First-principles data

Within HSE06 hybrid DFT, the Ba–Sn complex (Ba$_\text{Hf}$–Sn$_\text{Hf}$) in monoclinic hafnium dioxide (P2$_{1}$/c) (lowest-energy configuration for each charge state) (remark: the supercell may bias an open shell's anisotropy; not checked against measurements) is found to have a slope of the formation energy with tensile biaxial strain in the (001) plane (charge -1, Fermi level at the valence band top) of -336 meV/% and a slope of the formation energy with tensile strain under uniaxial stress along [100] (charge -1, Fermi level at the valence band top) of -126 meV/%.
Within r²SCAN+rVV10, the reaction Nb-O + HF → Nb-F + H-O of one molecule with one Nb-O bond in a-Nb$_{2}$O$_{5}$ (one 2 Å bond taken as typical, in a 163° Nb–O–Nb linkage with 6 O on the attacked Nb and 2 Nb on the leaving-group O, reactant state with the molecule nearby) (remark: a learned potential made the glass; other bonds change too) is found to have a Bader charge of the attacked Nb of 2.88 e, a Bader charge of the leaving O of -1.13 e, a Bader charge of the molecule's F of -0.80 e and a Bader charge of the transferred H of 0.73 e.
Within RPBE//r²SCAN+rVV10, the reaction OH* + N2H4 → NHNH2* + H2O (surface group's replacement) on hydroxylated α-Al$_{2}$O$_{3}$(0001) (15.3 bridging OH nm⁻²) (1.37 nm² supercell) (remark: not checked against measurements; a higher saddle may lie on the way; the product isn't quite the equation's) is found to have an activation barrier (from the adsorbed state) of 2.46 eV, a transition-state energy (relative to the separated reactants) of 2.27 eV and a reverse barrier (from the adsorbed products) of 0.40 eV.
an extra Re atom in amorphous Ta50Si20N30 (relaxed from the largest voids, mean over sites) was studied in RPBE on r²SCAN geometries (remark: the same calculation in r2SCAN missed its lab check; a learned potential made the glass; an estimate, as the glass settled further at some sites; single hops understate the barrier to diffusion), where its solution energy at the easiest hop's saddle (against bulk Re) equals 1.99 eV.
Within RPBE//rev-vdW-DF2, the reaction CH3CH2I* → C2H5* + I* on Ru(0001) precovered with 2.9 tmm per nm² (1.02 nm² cell, tmm: trimethylenemethane) is found to have a reverse activation barrier from the separately adsorbed products of 1.97 eV and an energy of the transition state relative to the gas-phase reactant of 2.53 eV.
The band of the O-H stretch of hydrogen-bonded OH bonded to Si (the higher in wavenumber of 2 such; one mode per cell) at the reacting site before the step Ta-O-H* + HfCl4 → Ta-O-HfCl3* + HCl (earlier: TaCl5 binds at O-H and loses Cl as HCl, then H2O replaces the grafted group's Cl with OH, releasing HCl (four times)) on OH-terminated α-cristobalite SiO$_{2}$(101) with 4.9 single Si-OH groups per nm² (cell area 1.6 nm²) was studied in r²SCAN+rVV10, where its mean length of the stretching bonds equals 0.972 Å, its Cartesian force constant between the bond's two atoms (along the bond) equals 45.3 eV/Å² and its hydrogen-bond length from H to O equals 2.16 Å.
Within DD-PBE0 on HSE06 geometries, the Ga–vacancy complex (Ga$_\text{As}$–V$_\text{As}$) in GaAs (gallium monoarsenide) (net charge +2, electron spin 1/2, roughly Cs local symmetry) (remark: probably depends on the cell's size) is found to have a net spin on all the As atoms of 0.46 electrons and a net spin on all the Ga atoms of 0.54 electrons.
Within HSE06 + one-dimensional multiphonon theory, a Re-on-Ga substitution (Re$_\text{Ga}$) in β-gallia (C2/m) (Ga site in a shell of 4 O, mean radius 1.84 Å, charge states +4 and +3 with net moments of 0 μB and 1 μB respectively, the +3 state being metastable) (remark: one vibration describes it poorly; from an extrapolated curve; other routes probably dominate; depends on where the coupling is taken; such values missed their lab check badly, and real capture can be far faster) is found to have a direct multiphonon capture cross-section at 300 K (electron capture at charge +4) of 1.5e-20 cm², a direct multiphonon capture cross-section at 150 K (electron capture at charge +4) of 5.5e-21 cm², a direct multiphonon capture cross-section at 450 K (electron capture at charge +4) of 7.2e-20 cm², a direct multiphonon capture coefficient at 300 K (electron capture at charge +4) of 3.3e-13 cm³/s and an activation energy of the capture cross-section near 300 K (electron capture at charge +4) of 0.08 eV.
antipolar orthorhombic (Pbca) ZrO2 with Ce on 12.5% of the cation sites (clamped to the polar phase's (111) plane at 0% biaxial strain, in its own lowest orientation, one quasi-random Zr28Ce4O64 cell) was studied in HSE06 on r²SCAN+rVV10 geometries (remark: not checked against measurements), where its highest filled level relative to the polar Pca21 film's (aligned at the anions) equals -0.11 eV and its lowest empty level relative to the polar Pca21 film's (aligned at the anions) equals -0.01 eV.
Within HSE06 hybrid DFT, the Si–Ta complex (Si$_\text{Hf}$–Ta$_\text{Hf}$) in ordered Hf$_{0.5}$Zr$_{0.5}$O$_{2}$ (Pc) (polar orthorhombic phase, Hf and Zr in alternate (001) planes, charge 0, spin 1/2, about C1 symmetry, nucleus: O with 2 Zr at 2.08 to 2.13 Å and 1 Ta at 2.14 Å, 2.14 Å from the atom with the most spin) (remark: this charge is never the stable one) is found to have a principal ¹⁷O hyperfine value (smallest in size) of 4.84 MHz, a principal ¹⁷O hyperfine value (middle in size) of 6.26 MHz, a principal ¹⁷O hyperfine value (largest in size) of -7.51 MHz and a core-polarization part of the isotropic ¹⁷O hyperfine coupling of 1.79 MHz.
The Be–Be complex (Be$_\text{Ga}$–Be$_\text{i}$) in GaN (gallium mononitride) (charge +1, Cs symmetry, local vibrational mode: the highest of 10, shared by the defect's Be and Be) was studied in PBEsol at r²SCAN's lattice, where its harmonic wavenumber equals 1050 cm-1.
Within binary-encounter-Bethe (BEB) theory on G0W0 levels//ωB97X-D3(BJ), gaseous PO2 (name: phosphorus dioxide) (remark: not checked against measurements) is found to have a total electron-impact ionization cross section at 12 eV of 0.00960 Å², a total electron-impact ionization cross section at 15 eV of 0.265 Å², a total electron-impact ionization cross section at 20 eV of 1.38 Å², a total electron-impact ionization cross section at 30 eV of 3.20 Å², a total electron-impact ionization cross section at 50 eV of 4.95 Å² and a total electron-impact ionization cross section at 70 eV of 5.52 Å².
Within harmonic transition-state theory on rev-vdW-DF2, on Ir(100), the step BHOC(CH$_{3}$)(CHC(CH$_{3}$)(O))(a) → acac(a) + BH(a) (acac: acetylacetonate) (remark: this method missed its lab check on barriers) is found to have a log10 of the forward rate constant in s⁻¹ (200 °C) of 5.8, a log10 of the forward rate constant in s⁻¹ (300 °C) of 7.1, a log10 of the forward rate constant in s⁻¹ (400 °C) of 7.9 and a log10 of the backward rate constant in s⁻¹ (300 °C, per site at unit coverages) of 3.1.
A Li-on-Ti substitution (Li$_\text{Ti}$) in TiB$_{2}$ (titanium diboride) (P6/mmm) (rich limits from the elemental reference phases or the onset of spontaneous vacancy formation, neglecting secondary compound phases) was studied in r2SCAN meta-GGA (remark: not checked against measurements; may not be converged with the cell's size), where its solution energy (Ti-rich, Li from bulk Li) equals 3.07 eV and its solution energy (B-rich, Li from bulk Li) equals -0.30 eV.
SiC (carborundum) (F$\bar{4}$3m) (sheared along [001] on (110), cell otherwise free to relax) was studied in r2SCAN meta-GGA (remark: this method missed its lab check), where its ideal shear strength (first peak of the true stress) equals 55.1 GPa and its ratio of the ideal strength to the shear modulus equals 0.210.
A Si-on-B substitution (Si$_\text{B}$) in cubic boron nitride (μ$_{tot}$(q = 0) = 1 μB, μ$_{tot}$(q = -1) = 0 μB) was studied in HSE06 hybrid DFT (remark: one charge is never the lowest (negative U); such values missed their lab check), where its relaxation energy (charge 0, from the geometry of charge -1) equals 3.16 eV, its Huang Rhys factor (charge 0, from the geometry of charge -1) equals 31, its effective phonon energy (charge 0, along the 0/-1 configuration coordinate) equals 99 meV, its effective phonon energy (charge -1, along the 0/-1 configuration coordinate) equals 93 meV and its emission width at 0 K (hole capture at charge -1) equals 0.95 eV.
Within HSE06-D3(BJ)//r²SCAN+rVV10 with a CCSD(T) cluster correction, the etch step (*Si)Si(OH)3 + HF(g) → *SiH + SiF(OH)3(g) (HF breaking the last Si-Si back bond; once the site has reacted with 2 H2O) on H/Si(110) at a coverage of one H on every top-layer Si atom (1.25 nm² surface cell) (remark: not checked against measurements; may include the relief of strain in an etched pit) is found to have a reaction energy (from the separated reactants to the separated products) of -2.89 eV, a reaction energy (from the separated reactants to the adsorbed products, before desorption) of -3.19 eV and a desorption energy of the gaseous product of 0.30 eV.
heavily doped BP (F-43m) with 1.56% substitution of B by Cd ([Cd] = 6.7×10²⁰ cm⁻³) (neutral impurities periodically arranged on sites of -43m symmetry, cell dimensions from r2SCAN for the undoped crystal) was studied in r2SCAN meta-GGA (remark: not checked against measurements), where its mean nearest-neighbor distance of Cd equals 2.300 Å, its displacement of Cd from the lattice site equals 0.00 Å and its mean nearest-neighbor distance of the replaced atom in the undoped host equals 1.964 Å.
HCl(ads) → Cl(ads) + H(ads) on NbSi$_{2}$(10$\bar{1}$2) (Si termination) with 9.1 Cl nm⁻² preadsorbed (surface cell area 1.53 nm²) was studied in harmonic transition-state theory on rev-vdW-DF2 (remark: this method missed its lab check on clean surfaces' barriers; the surface itself rearranges; the layer rearranges into a lower form than its reference; the layer has a lower arrangement that the search missed; counts from the reactant's rearranged layer; the search may have missed a lower arrangement of the layer; may include a further rebuilding of the surface), where its log10 of the forward rate constant in s⁻¹ (200 °C) equals 2.6, its log10 of the forward rate constant in s⁻¹ (300 °C) equals 4.0 and its log10 of the forward rate constant in s⁻¹ (400 °C) equals 5.1.
Within HSE06 hybrid DFT, interstitial O atom in the vicinity of the a-SiO$_{2}$/a-InGaZnO$_{4}$ interface (5.1 Å deep into amorphous InGaZnO$_{4}$ (interface 1), Q = +2 bonded to 1 O, Q = 0 bonded to 1 Ga + 1 In + 1 Zn) (remark: one site in one model; a metastable level; the glass itself may hold the carrier; includes a wider rearrangement of the stack; not converged with the cell's size; its depth differs with its charge; this method missed its lab check) is found to have a transition level above valence band of amorphous InGaZnO4 (+2/+1) of 1.89 eV, a transition level below conduction band of amorphous InGaZnO4 (+2/+1) of 0.73 eV, a transition level above valence band of amorphous SiO2 (+2/+1) of 2.26 eV and a transition level below conduction band of amorphous SiO2 (+2/+1) of 5.21 eV.
amorphous gallium zinc oxide (5:1 Ga:Zn) with one O replaced by N (O site, d(Ga–O) = 1.81, 1.92 Å and d(Zn–O) = 2.02 Å in the defect-free cell) was studied in r2SCAN meta-GGA (remark: a learned potential made the glass; not checked against measurements, and a related check on crystals missed; a single hole may be bound too weakly; one site in one model), where its effective correlation energy U equals 0.36 eV.
Within ωB97X-D3(BJ), the transition state of the gas-phase reaction Ru(C2H5)Cp(CO)2 + Si(NH2)4 → Ru(C2H5)(NH2)(CO)2 + Si(NH2)3(cyclo[CHCHCHCHCH]) (singlet path, step 2 of 2; second reactant: a molecular model of an amino group; surface modeled: silicon nitride) (remark: another of the model's groups binds in the highest saddle, which may lie too low) is found to have a Ru-C distance (bond that the reaction breaks) of 2.47 Å, a Ru-C Mayer bond order (bond that the reaction breaks) of 0.54, a Si-N distance (bond that the reaction breaks) of 2.74 Å, a Si-N Mayer bond order (bond that the reaction breaks) of 0.17, a Ru-N distance (bond that the reaction forms) of 2.11 Å and a Ru-N Mayer bond order (bond that the reaction forms) of 0.61.
Within HSE06 hybrid DFT, interstitial H in amorphous Sn-Zn oxide (Sn:Zn = 1:1) (155-atom sample no. 2, Fermi level at the conduction band minimum, against ½H2) (remark: a learned potential made the glass; the activation energy is too high, to judge by measurements on In-Ga-Zn oxides) is found to have a lowest formation energy plus long-range migration barrier (charge +1) of -0.10 eV.
Within B3LYP-D4/C-PCM with no outer waters, [Pt(C$_{3}$H$_{2}$O$_{4}$)(OH)(H$_{2}$O)]- in aqueous media (square planar, singlet, ligand bound by 2 carboxyl O; ligand, in any protonation state: malonate) is found to have a highest harmonic wavenumber of 3784 cm-1.